DFT results

| crystal | symmetry | case | method | defect formation enthalpy ΔH_f [eV] |
|---|---|---|---|---|
| cadmium zinc selenide (Cd5ZnSe6) | No. 1 | neutral V_Se defect (site 5 of 6), 24-atom host supercell, chemical potentials taken from the elemental phases | DFT-LDA | 2.54 |
| intermetallic CaAg6Al6 | No. 12 | neutral V_Ag defect (site 2 of 3), 26-atom host supercell, chemical potentials taken from the elemental phases | r2SCAN meta-GGA | 0.91 |
| BiPSc2 | No. 166 | neutral O_i defect, 28-atom host supercell, chemical potentials taken from the elemental phases | MACE-MPA-0 (machine-learned potential) | -2.09 |
| AsIn2Sb | No. 6 | neutral V_In defect (site 6 of 6), 24-atom host supercell, chemical potentials taken from the elemental phases | r2SCAN meta-GGA | 3.31 |